First-principles data

DFT-PBE run on Nb2O5 (Pbam), +1.5% biaxial strain in the (001) plane finished: longest distance from Nb to its first shell of neighbours = 2.127 Å, strain normal to the (001) plane = 0.567 %
DFT-PBEsol run on Mo2N8NbTaZr4 (Fmm2, #42) finished: longest distance from Nb to its first shell of neighbours = 2.200 Å
DFT-PBEsol run on K3Nb2O9Ta (Cmmm, #65), ε_biax = +1.6% in the (001) plane finished: longest distance from Nb to its first shell of neighbours = 2.027 Å, strain normal to the (001) plane = -0.549 %
DFT-PBE run on ordered Ta0.75Nb0.25C (Pmm2, #25), +1.5% axial strain in the [001] direction finished: longest distance from Nb to its first shell of neighbours = 2.299 Å, mean transverse strain = -0.305 %
DFT-PBEsol run on ordered Ta0.25Nb0.75C (Pmm2, #25), ε_biax = +3.6% in the (100) plane finished: longest distance from Nb to its first shell of neighbours = 2.403 Å, strain normal to the (100) plane = -2.017 %
DFT-r2SCAN run on Pb3HfNb2O9 (Cmmm), -0.5% biaxial strain in the (001) plane finished: longest distance from Nb to its first shell of neighbours = 2.046 Å, strain normal to the (001) plane = 0.331 %
DFT-PBE run on TaNbO4 (Cmmm) finished: longest distance from Nb to its first shell of neighbours = 2.089 Å
DFT-PBEsol run on Nb3O8W (Immm, #71), at a pressure of 10 GPa finished: longest distance from Nb to its first shell of neighbours = 2.054 Å, change in volume = -3.421 %